Simulation summary

compound; space group; system; method; ΔE_sub [eV]
monoclinic PdSSe; P21/c, #14; point defect As_S, 1 in 8; rVV10; 0.04